rock salt AlN with Sr on 4.17% of the cation sites and Zr on 4.17% of the cation sites (stress-free, one quasi-random Al44Sr2Zr2N48 cell) was studied in r²SCAN+rVV10 (remark: this method missed its lab check), where its total energy relative to the wurtzite structure equals 364.9 meV per formula unit.
planar-constrained hexagonal h-GaN with 37.5% of the cations replaced by Mg and 12.5% by W (stress-free, one quasi-random Ga24Mg18W6N48 cell) was studied in DFT-PBEsol (remark: not checked against measurements; an electronic state is unsure), where its total energy relative to the wurtzite structure equals 106.7 meV per formula unit.
layered hexagonal phase of GaN with a dysprosium cation fraction of 4.17%, constrained to stay flat (stress-free, one quasi-random Ga46Dy2N48 cell) was studied in DFT (r2SCAN) (remark: not checked against measurements), where its total energy relative to the wurtzite structure equals 462.7 meV per formula unit.
Li/Ti co-doped zinc-blende GaN (4.17% Li and 8.33% Ti, as fractions of cation sites) (stress-free, one quasi-random Ga42Ti4Li2N48 cell) was studied in DFT (r2SCAN) (remark: not checked against measurements), where its total energy relative to the wurtzite structure equals 43.6 meV per formula unit.